compound  symmetry  functional  remark  result
CaPd₅In₂  Immm  r²SCAN  elastically unstable  crystal density 8.77 g/cc
AgInP2Se6  P-31c  r²SCAN  -  non-SOC r2SCAN band gap 0.95 eV
Ca₂Sc₃Sn₄  P2₁/c  r²SCAN  -  stiffness matrix element C44 37.4 GPa; stiffness matrix element C55 41.3 GPa; stiffness matrix element C66 48.2 GPa; stiffness matrix element C15 -4.0 GPa; stiffness matrix element C25 -2.9 GPa; stiffness matrix element C35 -0.3 GPa
V2W3Mo4  P-3m1  r²SCAN  -  L* (CIELAB colour) 80; CIELAB a* 1; CIELAB b* 0.00; C* (CIELAB color) 2